Sr2AlO3F (P4/nmm), holes | r²SCAN + spin-orbit coupling | S (900 K, doping 1e+18 cm⁻³) 693 μV/K | S (900 K, doping 1e+19 cm⁻³) 494 μV/K | S (900 K, doping 1e+20 cm⁻³) 296 μV/K | S (900 K, doping 1e+21 cm⁻³) 108 μV/K